Simulation summary

When Hg2AsCl (Pmma, orthorhombic) is calculated with r2SCAN+D4, the density is 7.24 g/cm³ and the E_hull (compound itself excluded from the hull) is 28 meV atom⁻¹.
When RbClO3 (R3m) is calculated with r²SCAN, the highest Γ-point phonon frequency without LO–TO splitting is 945 cm⁻¹, the Raman shift of the strongest line from 700 to 1400 cm⁻¹ is 938 cm⁻¹, the Raman scattering efficiency of the strongest peak in the 700–1400 cm⁻¹ range is 114.2 10⁻⁹ per cm and steradian, the combined scattering efficiency of all Raman peaks from 700 to 1400 cm⁻¹ (longitudinal optical phonons omitted) is 156.4 10⁻⁹ per cm and steradian and the area of the dominant Raman band in the 700–1400 cm⁻¹ window normalised to the whole-spectrum area is 44 %.
When LiRuPdGe (Pnma, orthorhombic) is calculated with r²SCAN, the E_hull (compound itself excluded from the hull) is -1 meV atom⁻¹ and the electronic DOS g(EF) is 0.34 per eV per atom.
When PbTeO3 (R3m) is calculated with HSE06 with spin-orbit coupling, the CBM Rashba splitting coefficient calculated with HSE06 is 0.24 eV Å, the proportion of conduction band edge spin polarization along one axis, HSE06 hybrid functional is 50 %, the overall single-axis fraction of the CBM spin texture (HSE06) is 50 %, the valley splitting at the valence band maximum (HSE06) is 0.000 meV and the HSE06 lowest direct band gap minus fundamental band gap, both including spin–orbit coupling is 0.00 eV.